compound  space group  theory  phonon contribution to the resistivity at 77 K from Ziman's formula with the r2SCAN functional and any spin-orbit coupling (SOC) correction [μΩ-cm]
BiIn3Te2  I4/mmm  the Boltzmann equation for a metal (r²SCAN, scaled by Ziman's formula, with PBEsol's spin-orbit correction)  6.68